First-principles data

crystal, space group, case, method, D(E) averaged from about 0.4 eV below to about 0.4 eV above E_F [states/eV per atom], largest atomic spin magnetic moment [μB]
W3CrN4, "C2/m, monoclinic", at 10 GPa, r²SCAN, 0.359, 2.050